Relaxed structures from a DFT study of interstitial O near the interface of SiO2 on the polar faces of 4H-SiC

They can include metastable forms and reference structures, such as a clean host or a free molecule. Learned potentials proposed many of the starting structures, and made any amorphous part.

A periodic cell (C91H8O64Si120), relaxed in r2SCAN:
283
Lattice="11.0972 0 0 -0.4268 11.089 0 -0.8096 0.6209 25.9901" pbc="T T T"
C 4.061 4.634 0.48
C 4.927 1.632 0.617
C 3.172 7.622 0.602
C 10.85 0.102 0.731
C 7.961 1.034 0.702
C 1.882 2.377 0.726
C 7.034 3.887 0.742
C 0.971 5.297 0.704
C 6.162 6.86 0.669
C 8.28 9.018 0.675
C 2.315 10.554 0.724
C 10.012 3.046 0.755
C 9.184 6.063 0.787
C 0.182 8.282 0.776
C 5.304 9.81 0.752
Si 2.754 5.852 1.144
Si 3.621 2.896 1.201
Si 7.036 10.313 1.236
Si 1.456 0.655 1.345
Si 6.597 2.171 1.308
Si 5.741 5.129 1.262
Si 7.855 7.316 1.329
Si 4.88 8.079 1.303
Si 1.893 8.812 1.312
Si 4.032 11.036 1.324
Si 0.602 3.573 1.354
Si 8.738 4.316 1.356
Si -0.226 6.58 1.413
Si 9.984 9.492 1.353
Si 9.635 1.355 1.46
C 3.616 2.897 3.125
C 2.75 5.844 3.098
C 1.466 0.662 3.226
C 6.6 2.148 3.194
C 0.614 3.604 3.232
C 8.739 4.36 3.226
C 5.731 5.112 3.161
C 7.877 7.315 3.214
C 4.883 8.063 3.187
C 1.9 8.799 3.201
C 10.001 9.516 3.237
C 7.039 10.303 3.157
C 4.033 11.027 3.202
C 9.609 1.378 3.292
C -0.222 6.569 3.268
Si 6.175 0.42 3.81
Si 3.181 1.173 3.81
Si 8.317 2.633 3.835
Si 5.31 3.388 3.793
Si 2.333 4.129 3.782
Si 7.439 5.59 3.832
Si 4.45 6.336 3.8
Si 1.496 7.069 3.831
Si 6.593 8.567 3.815
Si 3.604 9.291 3.822
Si 0.212 1.89 3.894
Si 10.445 4.841 3.87
Si 9.582 7.801 3.872
Si 0.619 10.022 3.857
Si 8.727 10.747 3.874
C 6.174 0.41 5.695
C 3.18 1.167 5.708
C 8.335 2.64 5.699
C 5.314 3.383 5.686
C 2.329 4.137 5.686
C 7.443 5.592 5.73
C 4.456 6.336 5.712
C 1.492 7.071 5.733
C 6.59 8.563 5.721
C 3.602 9.276 5.708
C 0.206 1.893 5.775
C 10.444 4.85 5.754
C 9.584 7.805 5.758
C 0.622 10.027 5.758
C 8.724 10.754 5.761
Si 6.632 2.15 6.255
Si 3.593 2.908 6.299
Si 5.731 5.102 6.346
Si 4.03 10.992 6.296
Si 1.485 0.666 6.386
Si 9.583 1.396 6.37
Si 0.638 3.627 6.367
Si 8.731 4.358 6.358
Si 2.763 5.842 6.368
Si -0.217 6.576 6.364
Si 7.864 7.324 6.356
Si 4.885 8.06 6.357
Si 1.907 8.793 6.375
Si 10.009 9.531 6.39
Si 7.012 10.28 6.379
C 6.639 2.147 8.085
C 3.589 2.898 8.185
C 8.729 4.353 8.244
C 5.726 5.101 8.244
C -0.214 6.581 8.245
C 7.859 7.332 8.237
C 4.018 10.987 8.171
C 1.481 0.67 8.288
C 9.575 1.394 8.253
C 0.648 3.626 8.253
C 2.763 5.833 8.275
C 4.885 8.067 8.263
C 1.909 8.797 8.274
C 10.008 9.538 8.278
C 7.005 10.29 8.284
Si 4.905 1.65 8.522
Si 6.987 3.832 8.833
Si 9.158 6.109 8.831
Si 7.853 0.94 8.906
Si 1.923 2.399 8.916
Si 10.04 3.108 8.853
Si 4.036 4.586 8.914
Si 1.054 5.345 8.91
Si 6.159 6.827 8.893
Si 3.188 7.561 8.916
Si 0.197 8.303 8.9
Si 8.289 9.052 8.906
Si 5.295 9.801 8.916
Si 2.342 10.528 8.905
Si -0.666 11.27 8.91
O 5.282 1.701 10.055
C 10.053 3.097 10.721
C 6.978 3.817 10.716
C 9.156 6.112 10.686
C 1.925 2.413 10.844
C 4.035 4.581 10.844
C 1.051 5.343 10.825
C 6.159 6.823 10.798
C 3.191 7.561 10.829
C 0.191 8.299 10.795
C 8.288 9.051 10.805
C 5.29 9.803 10.845
C 2.345 10.53 10.815
C -0.664 11.279 10.809
C 7.863 0.943 10.856
Si 8.726 4.345 11.133
Si 1.482 0.678 11.427
C 4.865 1.641 11.393
Si 5.771 5.075 11.414
Si -0.26 6.563 11.405
Si 7.878 7.299 11.4
Si 1.896 8.797 11.432
Si 10.01 9.547 11.408
Si 9.588 1.429 11.473
Si 0.605 3.624 11.467
Si 2.763 5.836 11.47
Si 4.897 8.059 11.479
Si 7.011 10.293 11.458
Si 3.998 10.936 11.649
Si 6.653 2.175 11.652
Si 3.553 2.938 11.666
C 8.742 4.328 12.864
C 1.492 0.679 13.293
C 5.819 5.071 13.31
C -0.282 6.541 13.308
C 7.902 7.272 13.3
C 1.879 8.796 13.314
C 10.018 9.561 13.281
C 0.57 3.63 13.429
C 2.78 5.855 13.383
C 4.915 8.047 13.431
C 7.021 10.28 13.354
C 9.6 1.453 13.459
C 4.012 10.937 13.539
C 6.686 2.185 13.569
C 3.567 2.942 13.601
Si 7.649 5.441 13.831
Si 10.209 4.807 13.872
Si 1.42 7.074 13.915
Si 9.597 7.818 13.867
Si 0.619 10.046 13.91
Si 3.161 1.14 14.047
Si 0.234 1.876 14.015
Si 8.399 2.892 13.982
Si 4.55 6.294 13.954
Si 6.66 8.522 13.983
Si 8.734 10.778 13.955
Si 6.184 0.409 14.057
Si 5.367 3.42 14.064
Si 2.23 4.21 14.112
Si 3.548 9.189 14.103
C 8.775 4.449 15.194
H 1.261 7.143 15.363
O 9.536 7.948 15.501
O 4.758 6.175 15.592
O 6.982 8.556 15.618
O 0.657 10.213 15.56
O 8.731 10.514 15.589
O 2.942 1.019 15.672
O 0.423 1.666 15.68
O 5.528 3.661 15.689
O 1.927 4.519 15.713
O 3.295 8.892 15.705
O 5.633 11.436 15.668
Si 8.478 9.002 16.156
Si 1.504 0.542 16.267
H 8.777 4.517 16.279
Si 5.155 4.951 16.591
H 10.4 1.797 17.117
Si 6.218 0.724 17.212
Si 2.352 5.138 17.156
O 2.389 6.752 17.18
Si 3.057 8.232 17.176
O 7.44 1.771 17.337
O 3.839 4.583 17.455
O 6.229 5.336 17.73
O 8.722 8.949 17.728
O 4.879 1.449 17.784
O 4.529 8.161 17.831
O 1.185 11.508 17.868
O 10.011 1.558 17.97
O 6.072 10.4 17.967
O 2.09 9.123 18.119
Si 8.593 2.162 18.4
O 1.458 4.557 18.372
O 8.688 3.784 18.532
O 8.926 6.483 18.728
Si 5.55 9.049 18.7
Si 8.365 7.987 18.973
Si 1.455 10.337 18.981
O 6.755 8.056 19.111
Si 4.547 2.209 19.18
O 2.982 2.587 19.308
Si 5.862 5.045 19.323
O 5.475 3.483 19.445
Si 8.685 5.077 19.51
Si 1.865 3.679 19.687
O 0.034 10.015 19.664
O 8.149 1.453 19.787
H 4.811 5.921 19.832
O 4.788 9.523 20.03
O 0.519 2.966 20.241
O 7.22 5.224 20.189
O 2.467 10.692 20.218
O 4.961 1.15 20.322
O 9.025 8.594 20.304
O 9.806 4.867 20.647
Si 4.025 10.761 20.71
Si 10.07 9.7 20.837
O 2.424 4.639 20.898
Si 8.653 1.173 21.289
Si -0.529 3.601 21.317
O 9.242 10.998 21.331
O 9.491 2.489 21.744
O 1.043 6.705 21.741
O -0.238 9.039 22.088
O 7.333 0.929 22.213
Si 1.637 5.257 22.18
O 4.497 10.665 22.257
O 0.394 4.231 22.515
Si 0.187 7.642 22.749
Si 5.613 11.524 23.076
O 9.957 6.798 23.182
O 2.521 5.537 23.506
O 5.225 1.585 23.831
O 1.135 7.912 24.04
O 8.828 4.461 24.076
O 4.079 3.702 24.191
O 3.935 8.174 24.244
O 6.676 8.246 24.244
O 2.616 1.576 24.335
O 9.778 2.032 24.298
O 5.082 5.984 24.287
O 2.387 10.109 24.305
O 8.706 10.373 24.303
O 6.158 10.654 24.311
O -0.003 11.227 24.301
Si 9.585 5.878 24.45
Si 3.675 5.182 24.588
Si 4.061 2.209 24.728
Si 2.442 8.555 24.744
Si 5.324 7.51 24.791
Si 7.318 9.664 24.814
Si 1.496 11.311 24.872
Si 9.633 11.62 24.859
Si 8.802 3.12 25.018
O 7.454 2.133 25.294
O -0.099 5.663 25.264
O 8.547 6.771 25.329
H 0.986 3.01 25.621
H 6.257 4.501 25.637
H 4.462 10.437 25.65
H -0.654 8.854 25.671

A periodic cell (C91H8O64Si120), relaxed in r2SCAN:
283
Lattice="11.0972 0 0 -0.4268 11.089 0 -0.8096 0.6209 25.9901" pbc="T T T"
C 4.074 4.619 0.506
C 4.942 1.621 0.639
C 3.182 7.609 0.617
C 10.864 0.095 0.75
C 7.974 1.025 0.722
C 0.984 5.287 0.718
C 6.17 6.846 0.689
C 8.288 9.011 0.687
C 2.329 10.544 0.746
C 1.899 2.367 0.751
C 10.027 3.037 0.774
C 7.046 3.874 0.765
C 9.195 6.052 0.803
C 0.195 8.272 0.79
C 5.316 9.8 0.77
Si 3.638 2.883 1.229
Si 2.765 5.837 1.163
Si 6.609 2.159 1.334
Si 5.752 5.114 1.287
Si 7.866 7.305 1.34
Si 4.89 8.068 1.32
Si 1.906 8.802 1.33
Si 7.046 10.304 1.255
Si 4.045 11.027 1.349
Si 1.472 0.645 1.368
Si 0.619 3.564 1.374
Si 8.751 4.303 1.377
Si -0.213 6.57 1.425
Si 9.995 9.483 1.363
Si 9.647 1.349 1.481
C 2.762 5.826 3.119
C 1.483 0.653 3.249
C 6.609 2.134 3.223
C 3.633 2.881 3.157
C 5.742 5.093 3.187
C 7.888 7.302 3.223
C 4.891 8.052 3.204
C 1.916 8.788 3.219
C 10.014 9.505 3.246
C 7.049 10.293 3.176
C 4.048 11.018 3.229
C 9.618 1.371 3.315
C 0.633 3.595 3.254
C 8.749 4.342 3.25
C -0.21 6.556 3.279
Si 6.187 0.41 3.843
Si 3.199 1.162 3.848
Si 5.323 3.368 3.835
Si 2.354 4.108 3.818
Si 7.45 5.577 3.846
Si 4.46 6.322 3.814
Si 1.508 7.056 3.843
Si 6.604 8.553 3.823
Si 3.619 9.286 3.848
Si 0.226 1.88 3.91
Si 8.316 2.617 3.873
Si 10.458 4.829 3.883
Si 9.594 7.789 3.878
Si 0.632 10.012 3.87
Si 8.741 10.735 3.884
C 6.188 0.395 5.733
C 5.328 3.358 5.739
C 2.358 4.106 5.736
C 7.45 5.577 5.74
C 4.463 6.32 5.719
C 1.503 7.058 5.74
C 6.602 8.546 5.724
C 3.62 9.277 5.739
C 3.203 1.154 5.755
C 0.22 1.884 5.785
C 8.32 2.616 5.75
C 10.454 4.836 5.763
C 9.595 7.794 5.762
C 0.636 10.018 5.768
C 8.74 10.74 5.766
Si 1.5 0.659 6.402
Si 9.6 1.381 6.374
Si 6.614 2.116 6.353
Si 3.63 2.872 6.393
Si 0.651 3.616 6.379
Si 8.738 4.345 6.365
Si 5.737 5.089 6.36
Si 2.771 5.829 6.379
Si -0.208 6.566 6.367
Si 7.875 7.31 6.356
Si 4.896 8.042 6.358
Si 1.92 8.784 6.381
Si 10.025 9.519 6.392
Si 7.032 10.258 6.381
Si 4.056 10.994 6.365
C 9.607 1.38 8.245
C 6.623 2.1 8.224
C 8.735 4.344 8.244
C -0.21 6.577 8.244
C 7.869 7.315 8.233
C 4.061 10.978 8.248
C 1.503 0.67 8.297
C 3.635 2.863 8.318
C 0.652 3.625 8.258
C 5.725 5.086 8.25
C 2.76 5.831 8.279
C 4.897 8.032 8.252
C 1.918 8.791 8.273
C 10.027 9.528 8.277
C 7.036 10.257 8.273
Si 10.043 3.1 8.848
Si 6.995 3.829 8.832
Si 9.166 6.101 8.827
Si 7.916 0.891 8.899
Si 4.936 1.597 8.877
Si 1.915 2.409 8.945
Si 4.024 4.601 8.939
Si 1.05 5.346 8.913
Si 6.172 6.803 8.889
Si 3.195 7.559 8.913
Si 0.209 8.296 8.9
Si 8.315 9.026 8.9
Si 5.335 9.741 8.903
Si 2.358 10.518 8.907
Si -0.637 11.258 8.909
C 5.17 1.364 10.746
C 10.012 3.099 10.711
C 6.955 3.804 10.687
C 9.154 6.108 10.677
C 7.989 0.863 10.808
C 3.976 4.686 10.849
C 1.025 5.364 10.829
C 6.172 6.775 10.786
C 3.186 7.6 10.823
C 0.203 8.303 10.792
C 8.322 9.017 10.795
C 5.371 9.67 10.805
C 2.368 10.55 10.798
C -0.615 11.268 10.8
C 1.825 2.466 10.852
Si 8.697 4.35 11.11
Si 1.507 0.699 11.424
Si 6.743 2.083 11.436
Si 5.745 5.056 11.407
Si -0.276 6.578 11.409
Si 7.878 7.281 11.394
Si 1.898 8.831 11.424
Si 10.029 9.544 11.401
Si 7.054 10.242 11.436
Si 9.641 1.406 11.456
Si 0.522 3.66 11.475
Si 2.716 5.919 11.48
Si 4.92 8.003 11.466
Si 4.107 10.857 11.46
O 4.421 2.086 11.703
Si 3.294 3.197 11.712
C 8.703 4.348 12.835
C 1.473 0.704 13.276
C 5.779 5.082 13.28
C -0.309 6.555 13.314
C 7.881 7.273 13.293
C 1.868 8.832 13.297
C 10.01 9.571 13.272
C 7.019 10.277 13.326
C 9.582 1.46 13.44
C 6.607 2.172 13.38
C 0.509 3.663 13.434
C 2.731 5.905 13.397
C 4.906 8.053 13.41
C 4.025 10.986 13.39
C 3.443 3.051 13.66
Si 7.599 5.442 13.811
Si 8.335 2.884 13.895
Si 10.149 4.817 13.871
Si 4.519 6.307 13.938
Si 1.387 7.127 13.924
Si 9.573 7.831 13.86
Si 0.607 10.072 13.896
Si 8.722 10.786 13.937
Si 6.166 0.428 13.965
Si 3.153 1.181 13.973
Si 0.216 1.899 14.008
Si 5.306 3.422 13.979
Si 6.647 8.529 13.971
Si 3.552 9.234 14.038
Si 2.137 4.281 14.165
C 8.683 4.421 15.161
H 1.221 7.234 15.37
O 9.515 7.962 15.492
O 0.641 10.23 15.545
O 6.052 0.441 15.586
O 2.972 0.981 15.605
O 5.542 3.631 15.61
O 4.757 6.163 15.564
O 6.968 8.577 15.606
O 8.717 10.534 15.572
O 0.449 1.691 15.666
O 1.776 4.618 15.743
O 3.323 8.958 15.655
Si 8.465 9.025 16.143
Si 1.532 0.555 16.233
H 8.662 4.462 16.247
Si 5.145 4.907 16.526
Si 6.211 0.766 17.146
H 10.402 1.792 17.102
Si 3.087 8.284 17.125
Si 2.338 5.188 17.157
O 2.438 6.797 17.152
O 7.436 1.806 17.316
O 3.806 4.538 17.355
O 6.21 5.304 17.67
O 8.734 8.975 17.712
O 1.634 0.446 17.838
O 4.872 1.469 17.752
O 4.557 8.204 17.777
O 6.083 10.432 17.88
O 10.007 1.56 17.954
O 2.116 9.16 18.078
Si 8.592 2.172 18.385
O 1.489 4.648 18.422
O 8.697 3.794 18.526
Si 5.574 9.094 18.646
O 8.928 6.497 18.709
Si 8.378 8.006 18.951
Si 1.472 10.361 18.952
Si 4.535 2.228 19.149
O 6.768 8.093 19.076
O 2.969 2.608 19.284
Si 5.849 5.061 19.268
O 5.452 3.507 19.419
Si 8.677 5.093 19.494
O 0.056 10.028 19.644
Si 1.876 3.712 19.699
H 4.795 5.951 19.747
O 8.153 1.46 19.774
O 4.819 9.574 19.976
O 7.199 5.252 20.142
O 0.513 3.009 20.226
O 2.482 10.707 20.193
O 4.958 1.183 20.3
O 9.044 8.603 20.283
O 9.775 4.883 20.656
Si 4.041 10.787 20.68
Si 10.091 9.706 20.818
O 2.448 4.623 20.941
Si 8.663 1.175 21.276
Si -0.539 3.621 21.311
O 9.259 11.004 21.313
O 9.498 2.492 21.736
O 1.061 6.7 21.758
O -0.224 9.034 22.07
O 7.346 0.928 22.206
Si 1.644 5.249 22.207
O 4.511 10.677 22.227
O 0.383 4.239 22.518
Si 0.198 7.645 22.753
Si 5.625 11.519 23.069
O 9.97 6.801 23.198
O 2.515 5.519 23.544
O 5.236 1.568 23.843
O 1.143 7.923 24.045
O 8.846 4.452 24.092
O 4.098 3.691 24.212
O 9.788 2.023 24.31
O 5.087 5.973 24.306
O 3.946 8.166 24.259
O 6.687 8.231 24.267
O 2.408 10.106 24.329
O 8.717 10.367 24.32
O 6.168 10.636 24.296
O 0.012 11.217 24.322
O 2.628 1.57 24.357
Si 9.602 5.871 24.462
Si 3.683 5.167 24.614
Si 4.078 2.197 24.746
Si 5.332 7.497 24.811
Si 2.453 8.549 24.759
Si 7.326 9.656 24.824
Si 1.511 11.304 24.894
Si 9.646 11.613 24.875
Si 8.816 3.112 25.035
O 7.466 2.126 25.314
O -0.082 5.656 25.277
O 8.559 6.755 25.345
H 1.009 3.001 25.645
H 6.267 4.485 25.66
H -0.635 8.845 25.684
H 4.472 10.431 25.668

A periodic cell (C91H8O64Si120), relaxed in r2SCAN:
283
Lattice="11.0972 0 0 -0.4268 11.089 0 -0.8096 0.6209 25.9901" pbc="T T T"
C 4.05 4.644 0.493
C 4.921 1.642 0.638
C 3.161 7.637 0.614
C 7.949 1.049 0.726
C 1.874 2.392 0.746
C 0.96 5.311 0.71
C 6.147 6.872 0.691
C 8.268 9.035 0.695
C 2.308 10.571 0.745
C 10.841 0.121 0.753
C 9.998 3.06 0.769
C 7.019 3.897 0.766
C 9.171 6.074 0.8
C 0.173 8.3 0.788
C 5.294 9.824 0.774
Si 3.614 2.908 1.223
Si 2.742 5.866 1.152
Si 6.585 2.182 1.339
Si 5.726 5.138 1.283
Si 7.843 7.329 1.342
Si 4.867 8.094 1.323
Si 1.886 8.83 1.329
Si 7.024 10.328 1.26
Si 1.45 0.672 1.367
Si 0.59 3.589 1.364
Si 8.723 4.325 1.376
Si -0.237 6.596 1.417
Si 9.974 9.509 1.367
Si 4.024 11.051 1.351
Si 9.622 1.374 1.483
C 2.735 5.862 3.104
C 1.46 0.681 3.249
C 6.584 2.156 3.227
C 3.605 2.911 3.157
C 0.597 3.622 3.24
C 8.718 4.364 3.249
C 5.714 5.118 3.185
C 7.864 7.326 3.224
C 4.867 8.079 3.208
C 1.895 8.82 3.218
C 9.991 9.531 3.249
C 7.026 10.317 3.183
C 4.027 11.043 3.232
C 9.592 1.397 3.32
C -0.237 6.584 3.271
Si 3.179 1.184 3.847
Si 5.302 3.391 3.833
Si 2.313 4.15 3.791
Si 7.423 5.602 3.846
Si 4.434 6.348 3.811
Si 1.479 7.091 3.834
Si 6.582 8.577 3.829
Si 6.165 0.433 3.852
Si 0.201 1.908 3.906
Si 8.288 2.64 3.882
Si 10.424 4.859 3.874
Si 9.569 7.815 3.878
Si 3.597 9.315 3.858
Si 0.609 10.04 3.87
Si 8.718 10.759 3.889
C 6.173 0.412 5.748
C 5.306 3.376 5.743
C 2.296 4.17 5.691
C 7.42 5.601 5.738
C 4.436 6.346 5.718
C 1.468 7.106 5.729
C 6.582 8.567 5.731
C 3.188 1.18 5.758
C 0.197 1.914 5.782
C 8.289 2.635 5.765
C 10.408 4.872 5.751
C 9.568 7.822 5.761
C 3.602 9.311 5.756
C 0.614 10.05 5.766
C 8.721 10.763 5.772
Si 3.565 2.938 6.307
Si 1.482 0.687 6.398
Si 9.58 1.402 6.38
Si 6.585 2.122 6.383
Si 0.598 3.658 6.361
Si 8.701 4.368 6.372
Si 5.711 5.109 6.358
Si 2.731 5.883 6.363
Si -0.237 6.597 6.363
Si 7.853 7.329 6.36
Si 4.877 8.064 6.365
Si 1.898 8.824 6.388
Si 10.007 9.543 6.395
Si 7.019 10.273 6.396
Si 4.051 11.028 6.394
C 3.305 3.184 8.132
C 0.525 3.692 8.235
C 5.694 5.084 8.243
C -0.241 6.61 8.241
C 7.854 7.323 8.239
C 1.505 0.705 8.288
C 9.616 1.387 8.253
C 6.667 2.067 8.268
C 8.676 4.359 8.252
C 2.693 5.96 8.257
C 4.893 8.026 8.262
C 1.902 8.853 8.281
C 10.02 9.545 8.281
C 7.04 10.255 8.295
C 4.096 10.941 8.295
Si 9.146 6.109 8.833
Si 7.958 0.881 8.927
Si 1.762 2.481 8.889
Si 9.983 3.124 8.853
Si 6.958 3.824 8.863
Si 3.947 4.756 8.882
Si 1.015 5.384 8.904
Si 6.164 6.799 8.895
Si 3.169 7.622 8.919
Si 0.201 8.318 8.904
Si 8.316 9.028 8.912
Si 5.349 9.703 8.933
Si 2.362 10.558 8.937
Si -0.631 11.268 8.912
Si 5.193 1.354 9.126
O 4.075 2.472 9.072
C 10.059 3.084 10.717
C 6.989 3.806 10.716
C 9.169 6.1 10.684
C 7.936 0.888 10.845
C 1.913 2.412 10.799
C 4.035 4.608 10.794
C 1.055 5.341 10.817
C 6.182 6.796 10.793
C 3.204 7.563 10.827
C 0.211 8.289 10.796
C 8.322 9.02 10.808
C 5.347 9.729 10.844
C 2.367 10.522 10.826
C -0.632 11.26 10.804
C 5.024 1.513 11.021
Si 8.737 4.336 11.124
Si 1.504 0.675 11.411
Si 3.657 2.849 11.419
Si 5.773 5.062 11.395
Si -0.249 6.554 11.405
Si 7.895 7.277 11.403
Si 1.914 8.792 11.435
Si 10.037 9.532 11.41
Si 9.629 1.409 11.47
Si 6.686 2.119 11.54
Si 0.619 3.617 11.46
Si 2.771 5.831 11.46
Si 4.92 8.02 11.483
Si 7.053 10.248 11.462
Si 4.069 10.92 11.562
C 8.755 4.317 12.849
C 1.504 0.668 13.272
C 5.828 5.054 13.282
C -0.27 6.522 13.308
C 7.917 7.251 13.302
C 1.896 8.778 13.311
C 10.038 9.545 13.281
C 3.614 2.892 13.434
C 0.585 3.614 13.414
C 2.798 5.841 13.365
C 4.936 8.024 13.429
C 7.044 10.256 13.351
C 9.616 1.437 13.451
C 6.673 2.152 13.455
C 4.041 10.928 13.464
Si 7.653 5.418 13.818
Si 8.393 2.865 13.931
Si 10.218 4.783 13.866
Si 4.568 6.269 13.941
Si 1.436 7.052 13.91
Si 9.614 7.801 13.865
Si 0.642 10.035 13.898
Si 6.195 0.396 14.008
Si 3.191 1.131 13.971
Si 0.254 1.862 14.006
Si 5.366 3.384 13.975
Si 2.278 4.167 14.036
Si 6.679 8.502 13.986
Si 8.754 10.762 13.951
Si 3.571 9.18 14.073
C 8.755 4.404 15.176
H 1.275 7.117 15.357
O 9.556 7.935 15.498
O 0.699 10.209 15.544
O 6.076 0.379 15.622
O 2.98 1.034 15.607
O 5.509 3.596 15.612
O 4.794 6.133 15.574
O 7.004 8.545 15.62
O 8.754 10.505 15.585
O 0.453 1.653 15.67
O 2.03 4.448 15.659
O 3.33 8.894 15.684
Si 1.559 0.542 16.235
Si 8.502 8.994 16.152
H 8.744 4.455 16.261
Si 5.191 4.883 16.541
H 10.413 1.733 17.108
Si 2.408 5.092 17.107
O 2.443 6.71 17.126
Si 3.079 8.206 17.145
Si 6.23 0.72 17.177
O 7.455 1.763 17.325
O 3.889 4.538 17.438
O 6.284 5.251 17.669
O 8.762 8.946 17.721
O 4.892 1.436 17.764
O 4.543 8.149 17.819
O 1.251 11.489 17.836
O 6.083 10.384 17.913
O 10.022 1.508 17.965
O 2.086 9.073 18.088
O 1.497 4.529 18.322
Si 8.613 2.138 18.389
O 8.736 3.76 18.515
O 8.96 6.467 18.703
Si 5.58 9.037 18.668
Si 1.484 10.307 18.95
Si 8.399 7.97 18.953
O 6.787 8.039 19.066
Si 4.565 2.191 19.165
O 3.003 2.576 19.308
Si 5.894 5.014 19.266
O 5.5 3.458 19.436
Si 8.714 5.06 19.484
O 0.061 10.019 19.649
Si 1.884 3.675 19.661
H 4.844 5.91 19.74
O 8.156 1.445 19.781
O 4.852 9.515 20.015
O 7.242 5.209 20.143
O 0.533 2.967 20.212
O 2.508 10.645 20.182
O 4.981 1.131 20.304
O 9.057 8.572 20.287
O 9.816 4.854 20.64
Si 4.059 10.737 20.689
Si 10.092 9.691 20.818
O 2.425 4.648 20.872
Si 8.662 1.16 21.282
Si -0.512 3.587 21.3
O 9.245 10.978 21.312
O 9.518 2.467 21.733
O 1.044 6.698 21.746
O -0.221 9.036 22.077
O 7.343 0.927 22.214
Si 1.645 5.248 22.168
O 4.515 10.652 22.243
O 0.41 4.213 22.5
Si 0.192 7.64 22.751
Si 5.615 11.524 23.071
O 9.956 6.805 23.19
O 2.528 5.518 23.499
O 5.209 1.577 23.823
O 1.139 7.915 24.043
O 8.818 4.469 24.086
O 4.109 3.711 24.219
O 9.753 2.042 24.312
O 5.074 6.002 24.303
O 3.929 8.195 24.26
O 6.669 8.258 24.27
O 2.373 10.125 24.32
O 8.702 10.384 24.327
O 6.154 10.667 24.319
O -0.01 11.253 24.322
O 2.613 1.596 24.357
Si 9.577 5.886 24.458
Si 3.673 5.186 24.599
Si 4.067 2.214 24.743
Si 5.313 7.525 24.812
Si 2.434 8.571 24.756
Si 7.31 9.679 24.833
Si 1.49 11.331 24.892
Si 9.623 11.637 24.879
Si 8.782 3.132 25.034
O 7.43 2.151 25.316
O -0.106 5.672 25.271
O 8.535 6.773 25.341
H 0.987 3.023 25.641
H 6.239 4.503 25.661
H -0.656 8.877 25.683
H 4.452 10.455 25.671
